beryllium and germanium co-doped AlN, rocksalt phase, at 12.5% and 12.5% of the cation sites, respectively, stress-free, one quasi-random Al36Be6Ge6N48 cell / r2SCAN+rVV10 (remark: not checked against measurements) / lattice constant a: 4.037 Å
zinc and germanium co-doped GaN, rocksalt phase, at 4.17% and 4.17% of the cation sites, respectively, stress-free, one quasi-random Ga44Zn2Ge2N48 cell / DFT-r2SCAN (remark: not checked against measurements) / lattice constant a: 4.222 Å
rock salt ZnS with Cd on 50% of the cation sites, stress-free, one quasi-random Zn24Cd24S48 cell / r2SCAN+rVV10 (remark: not checked against measurements) / lattice constant a: 5.347 Å
layered hexagonal AlN co-doped with 8.33 cat% Ca and 8.33 cat% Zr, held flat, clamped to the wurtzite phase's (0001) plane at 0% biaxial strain, one quasi-random Al40Ca4Zr4N48 cell / DFT-PBEsol (remark: not checked against measurements) / lattice constant a: 3.213 Å / unit-cell dimension along the c axis: 4.539 Å